First-principles data

Task: estimate the r²SCAN result for AlNb3O6 in P6322.
Answer: bulk modulus 183 GPa

Task: estimate the r²SCAN result for Pt7Cu2 in P-31m.
Answer: net magnetic moment 0.00 μB per atom